We ran DFT (r2SCAN) on ZnSnAs2 [P-4m2] and found that its density is 5.488 g/cm³, its mean distance to the nearest neighbour is 2.502 Å, its lattice constant a is 4.162 Å, its lattice constant c is 5.833 Å and its shortest distance from Sn to another atom is 2.628 Å. Experiment gives ZnSnAs2 (chalcopyrite, I-42d) a density of 5.53 g/cm³ (pycnometric).

When ordered Ti₀.₅Hf₀.₅Ga₃ [P4/mmm] (in the ScHfGa₆ lattice) is calculated with DFT (LDA) (remark: doubtful), the density of states within about 0.2 eV of the Fermi level is 0.543 states/eV per atom.

We ran DFT-PBEsol on ZnLaLuSiO6 [R3] (remark: without LO-TO splitting) and found that its highest zone-center phonon frequency is 733 cm⁻¹.

We ran DFT (r2SCAN) on BaScCu₂Si₂ [P3̄m1] and found that its calculated band gap is 0.00 eV.